Q: What does r2SCAN+D3(BJ) give for Bi substituting for Te (site 4 of 4) in HfSnS2Te2 (space group P3m1) (1 in 12)?
A: The density of states within about 0.4 eV of the Fermi level is 0.308 states/eV per atom.

Task: estimate the HSE06 result for a neutral Cu vacancy (site 3 of 3) in MgCu9Sn2 (space group C2/m) (36-atom cell).
Answer: density of states within about 0.4 eV of the Fermi level 0.277 states/eV per atom

Task: estimate the r2SCAN result for a neutral vacant Nb site in tetragonal perovskite NbO3Sr (space group No. 140) (30-atom cell).
Answer: density of states within about 0.4 eV of the Fermi level 0.089 states/eV per atom

Q: What does r2SCAN give for a neutral Nb vacancy in Sr3Nb4O12 (space group Im-3) (38-atom cell)?
A: The density of states within about 0.4 eV of the Fermi level is 0.244 states/eV per atom.